First-principles data

TaWMoP3 in P3m1, neutral Ta interstitial, 24-atom cell, from the pure elements by WC (remark: doubtful: it includes the strain energy of another functional's geometry) => ΔE$_{f}$ 6.6 eV